When a Pca2_1 ZrO2 (111) slab in vacuum (8 cation layers) (polar axis along c, clean surfaces) is calculated with r2SCAN+rVV10 (remark: this method missed its lab check), the change from the bulk in the spacing between cation layers 7 and 8 (counted from the polarization's positive face) is 0.0 %.
When a Pca2_1 HfO2 (111) slab in vacuum (8 cation layers) (polar axis along c, 4 H2O adsorbed on each surface per 45 Å² cell) is calculated with r2SCAN+rVV10 (remark: not checked against measurements), the change from the bulk in the spacing between cation layers 7 and 8 (counted from the polarization's positive face) is 0.5 %.
We ran r2SCAN+rVV10 on a Pca2_1 Hf0.5Zr0.5O2 (110) slab in vacuum (16 cation layers) (Ps along c, interleaved Hf and Zr atomic layers, nothing adsorbed) (remark: this method missed its lab check) and found that its change from the bulk in the spacing between cation layers 7 and 8 (counted from the surface, mean of both faces) is -0.1 % and its change from the bulk in the spacing between cation layers 8 and 9 (counted from the surface, mean of both faces) is 0.2 %.